Computed values

Compound  Symmetry  System  Functional  Remark  Result
NiCu3Al4  No. 47  +3.6% uniaxial strain along [100], other dimensions held  PET-OMat-S (machine-learned potential)  -  E(ε) − E(0) 6.578 meV/atom; uniaxial normal stress (compression negative) 4.349 GPa
SnSi9C2  No. 8  -2% uniaxial strain along [010]  PET-OMat-S (machine-learned potential)  -  E(ε) − E(0) 2.844 meV/atom; uniaxial normal stress (compression negative) -2.563 GPa
wurtzite InSb  P63mc  -0.75% uniaxial strain along [1-100]  PET-OMAD-S (machine-learned potential)  -  E(ε) − E(0) 0.305 meV/atom; uniaxial normal stress (compression negative) -0.370 GPa
Ge2SiN4  No. 74  +3.6% shear strain between [001] and [100]  DFT-PBEsol  -  E(ε) − E(0) 9.769 meV/atom; shear component of the stress tensor 9.187 GPa
TaNbW2C2N2  No. 25  +3% biaxial strain in the (001) plane  DFT-r2SCAN  doubtful  E(ε) − E(0) 47.53 meV/atom
PbGeCSi  No. 156  -3.6% biaxial strain in the (0001) plane, other dimensions held  DFT-PBEsol  -  E(ε) − E(0) 38.42 meV/atom; average in-plane stress (tensile positive) -9.274 GPa
Yb2SO  No. 123  -1% biaxial strain in the (001) plane  MACE-MPA-0+D3(BJ) (machine-learned potential)  -  E(ε) − E(0) 3.062 meV/atom; average in-plane stress (tensile positive) -2.861 GPa
GeSi5N8  No. 6  +1.6% biaxial strain in the (010) plane  MACE-MPA-0 (machine-learned potential)  -  E(ε) − E(0) 8.481 meV/atom; average in-plane stress (tensile positive) 7.642 GPa